GLLB-SC gives MgCdTe$_{2}$ in P3m1, #156 a theoretical E$_{g}$^dir of 2.315 eV. PBE gives the (10$\bar{1}$0) surface plane of wurtzite GeC (H-terminated 8.4 Å slab) an electron affinity (EA) of 1.76 eV. PBE+D3(BJ) predicts that a boron-on-beryllium substitution in BeBr$_{2}$ in C2/c, #15 (1 in every 10 substituted) (remark: doubtful) has a highest spin moment of any atom of 0.353 μ_B. PBE+U gives the (11$\bar{2}$0) surface plane of Ti$_{2}$CO in R$\bar{3}$m, #166 (9.0 Å thick film) (remark: doubtful: it includes the strain energy of another functional's geometry) a surface energy γ of 2.42 J/m^2.